Crystal, Symmetry, Case, Method, Remark, Result, measured
tetragonal HfAu2 intermetallic, #139, "point defect Al_Hf, 1/9 substitution", PBEsol, -, unit-cell edge length a 3.515 angstrom; c-axis lattice parameter 8.609 angstrom; mean distance between the dopant and its 10 nearest neighbours 2.853 angstrom; relative change in mean atomic volume -0.700 %, -
Ti2AlN, P63/mmc, "Sn substituting for Ti, 1 in 16", PBEsol, -, substitution energy 4.2 eV, -
monoclinic yttrium orthoniobate, #13, "point defect Lu_Y, 1/4 substitution", PBEsol, doubtful, substitution energy -0.1 eV, -
cubic aluminum indium phosphide Al3InP4, #215, -, PBEsol, -, density 3.076 g/cc; mean NN distance 2.395 angstrom; unit-cell edge length a 5.567 angstrom; average nearest-neighbor distance around In (CN = 4) 2.514 angstrom; average nearest-neighbor distance around Al (CN = 4) 2.378 angstrom, -
orthorhombic AlCu intermetallic, #59, "(001) surface plane, film 20.7 angstroms in thickness", PBE+D4, -, WF 4.2 eV, -
orthorhombic calcium zirconium silicide CaZrSi2, #38, "(010) surface plane, film 6.1 angstroms in thickness", PBE, -, WF 3.7 eV, -
BAlN2, Pmn21, "(010) surface, 10.1 Å film", LDA, doubtful: the gap is so narrow that the bands may be crossed or inverted, theoretical minimum direct band gap 0.277 eV, -
monoclinic indium gallium aluminum arsenide InGaAlAs3, #8, "(010) surface plane, film 6.2 angstroms in thickness", PBE, -, surface energy σ 0.6 J/m^2, -
orthorhombic niobium molybdenum palladium silicide NbMoPd2Si2, #31, "(100) surface plane, film 3.7 angstroms in thickness", PET-OMat-S (machine-learned potential), -, surface energy σ 1.9 J/m^2, -
monoclinic barium strontium zirconium oxide BaSr3Zr4O12, #6, -, SevenNet-l3i5 (machine-learned potential), -, ΔH_f -3.2 eV atom⁻¹, -
monoclinic WMo3S6Se2, #8, "neutral point defect V_S (site 3 of 6), supercell of 24 atoms", PBE0, -, theoretical maximum gap around the Fermi energy 1.265 eV; theoretical energy separation between the highest filled and lowest empty states 1.265 eV, -
wurtzite aluminum monophosphide, -, "(10-10) surface plane, film 10.0 angstroms in thickness", PBE0@PBE, -, theoretical band gap 3.2 eV, "bulk AlP (F-43m): band gap 2.45 eV (300 K, indirect)"
tetragonal niobium monophosphide, #109, "(110) surface plane, film 8.2 angstroms in thickness", PBE, doubtful: it includes the strain energy of another functional's geometry, surface energy σ 2.2 J/m^2, -
tetragonal NiCu2Li intermetallic, #123, "point defect Mg_Li, 1/8 substitution", LDA, -, substitution energy -0.2 eV, -
Sn3Se4S2, -, ultrathin sheet, PBEsol, -, electron affinity χ 5.2 eV, -
tetragonal Al3In intermetallic, #139, "(100) surface plane, film 6.3 angstroms in thickness", PBEsol, -, WF 4.4 eV, -